First-principles data

Q: What does PET-MAD-S 1.6 (machine-learned potential) give for Cd3MgS3Se (P4/mmm)?
A: The G_VRH is 37.99 GPa, the polycrystalline Young's modulus (Hill) is 97.80 GPa, the stiffness matrix element C11 is 128.4 GPa, the stiffness matrix element C12 is 50.82 GPa, the stiffness matrix element C13 is 50.63 GPa and the stiffness matrix element C33 is 128.6 GPa.

Q: What does r2SCAN+D3(BJ) give for TeS2 (P212121)?
A: The G_VRH is 10.29 GPa, the polycrystalline Young's modulus (Hill) is 25.01 GPa and the Poisson's ratio (Voigt–Reuss–Hill average) is 0.216.

Task: estimate the MACE-MPA-0 (machine-learned potential) result for Fe3CoPtNi7 intermetallic (Pmmm).
Answer: G_VRH 100.7 GPa, polycrystalline Young's modulus (Hill) 260.3 GPa, Poisson's ratio (Voigt–Reuss–Hill average) 0.293, isotropic aggregate VP 5.903 km/s, polycrystalline transverse sound velocity 3.193 km/s and Debye temperature (elastic) 467.8 K

Task: estimate the PET-OMat-S (machine-learned potential) result for CdPb4Se5 (cadmium lead selenide) (I4/mmm).
Answer: G_VRH 21.79 GPa, polycrystalline Young's modulus (Hill) 55.64 GPa, stiffness matrix element C11 69.85 GPa, stiffness matrix element C12 40.51 GPa, stiffness matrix element C13 13.07 GPa and stiffness matrix element C33 100.7 GPa

Task: estimate the GGA-PBEsol result for post-perovskite MgGeO3.
Answer: G_VRH 73.12 GPa, polycrystalline Young's modulus (Hill) 193.3 GPa, Poisson's ratio (Voigt–Reuss–Hill average) 0.322, isotropic aggregate VP 7.303 km/s and polycrystalline transverse sound velocity 3.740 km/s
In experiments on MgGeO3 (ilmenite structure, R-3), the longitudinal speed of sound is 7.97 km/s (polycrystal) and the transverse speed of sound is 4.21 km/s (polycrystal).

Q: What does PET-OMat-S (machine-learned potential) give for Nb2Co3Al intermetallic (P4/mmm)?
A: The G_VRH is 70.21 GPa, the polycrystalline Young's modulus (Hill) is 187.2 GPa, the stiffness matrix element C11 is 269.1 GPa, the stiffness matrix element C12 is 143.0 GPa, the stiffness matrix element C13 is 145.6 GPa and the stiffness matrix element C33 is 280.7 GPa.

Q: What does PET-OMat-S (machine-learned potential) give for HfNbO4 (hafnium niobium oxide) (C2/m)?
A: The G_VRH is 37.74 GPa, the polycrystalline Young's modulus (Hill) is 105.3 GPa, the Poisson's ratio (Voigt–Reuss–Hill average) is 0.396, the isotropic aggregate VP is 5.788 km/s, the polycrystalline transverse sound velocity is 2.404 km/s and the Debye temperature (elastic) is 334.3 K.

Task: estimate the SevenNet-0 (machine-learned potential) result for Cs2NaNbOF5 (I4mm).
Answer: G_VRH 16.62 GPa, polycrystalline Young's modulus (Hill) 43.44 GPa, stiffness matrix element C11 59.49 GPa, stiffness matrix element C12 23.00 GPa, stiffness matrix element C13 28.23 GPa and stiffness matrix element C33 59.07 GPa

Q: What does SevenNet-0 (machine-learned potential) give for Ta3Pd (Pm-3n)?
A: The G_VRH is 31.04 GPa, the polycrystalline Young's modulus (Hill) is 88.54 GPa, the stiffness matrix element C11 is 279.9 GPa, the stiffness matrix element C12 is 160.0 GPa, the stiffness matrix element C44 is 19.32 GPa and the Poisson's ratio (Voigt–Reuss–Hill average) is 0.426.

Q: What does r²SCAN give for BaFe2Si (barium iron silicide) (P63/mmc) (remark: doubtful)?
A: The G_VRH is 30.55 GPa, the polycrystalline Young's modulus (Hill) is 78.74 GPa, the stiffness matrix element C11 is 169.0 GPa, the stiffness matrix element C12 is 54.69 GPa, the stiffness matrix element C13 is 13.84 GPa and the stiffness matrix element C33 is 93.78 GPa.

Task: estimate the PET-OMat-S (machine-learned potential) result for TiTaRu2Si4 (titanium tantalum ruthenium silicide) (P4mm).
Answer: G_VRH 85.70 GPa, polycrystalline Young's modulus (Hill) 212.3 GPa, stiffness matrix element C11 212.3 GPa, stiffness matrix element C12 80.00 GPa, stiffness matrix element C13 95.82 GPa and stiffness matrix element C33 260.8 GPa

Task: estimate the MACE-MPA-0 (machine-learned potential) result for Bi2Ge2S7 (C2/m).
Answer: G_VRH 8.64 GPa, polycrystalline Young's modulus (Hill) 23.47 GPa, Poisson's ratio (Voigt–Reuss–Hill average) 0.359, isotropic aggregate VP 3.011 km/s, polycrystalline transverse sound velocity 1.413 km/s and Debye temperature (elastic) 156.9 K

Q: What does SevenNet-0 (machine-learned potential) give for MgZrIrIn intermetallic (F-43m)?
A: The G_VRH is 12.73 GPa, the polycrystalline Young's modulus (Hill) is 37.06 GPa, the stiffness matrix element C11 is 140.7 GPa, the stiffness matrix element C12 is 137.1 GPa, the stiffness matrix element C44 is 34.45 GPa and the Poisson's ratio (Voigt–Reuss–Hill average) is 0.455.

Q: What does PET-OMat-S (machine-learned potential) give for ZrFeCo4 (F-43m)?
A: The G_VRH is 47.97 GPa, the polycrystalline Young's modulus (Hill) is 130.4 GPa, the stiffness matrix element C11 is 208.3 GPa, the stiffness matrix element C12 is 127.0 GPa, the stiffness matrix element C44 is 53.57 GPa and the Poisson's ratio (Voigt–Reuss–Hill average) is 0.359.

Q: What does SevenNet-0 (machine-learned potential) give for Hf2SnGeO8 (Pmmm)?
A: The G_VRH is 89.83 GPa, the polycrystalline Young's modulus (Hill) is 232.3 GPa, the highest Γ-point phonon frequency of the simulation cell is 771.4 cm⁻¹, the total energy with respect to the Immm-ordered phase is 8.746 meV/atom, the Poisson's ratio (Voigt–Reuss–Hill average) is 0.293 and the isotropic aggregate VP is 6.260 km/s.

Task: estimate the PET-OMat-S (machine-learned potential) result for Ti2NbTe4 (C2/m).
Answer: G_VRH 33.10 GPa, polycrystalline Young's modulus (Hill) 82.36 GPa, Poisson's ratio (Voigt–Reuss–Hill average) 0.244, isotropic aggregate VP 3.796 km/s, polycrystalline transverse sound velocity 2.208 km/s and Debye temperature (elastic) 251.4 K